hydroxylated (101) face of α-cristobalite SiO2 with 4.9 OH nm⁻² present as single silanols, band of the O-H stretch of hydrogen-bonded OH bonded to Hf and Si (one mode per cell) at the reacting site before the step O-HfCl3* + H2Se → O-HfCl2(SeH)* + HCl (earlier: HfCl4 binds at O-H and loses Cl as HCl), simulation cell of 1.6 nm² by r2SCAN+rVV10 (remark: such values missed their lab check in r2SCAN+rVV10) → harmonic wavenumber 3537 cm-1, harmonic wavenumber with D in place of H 2576 cm-1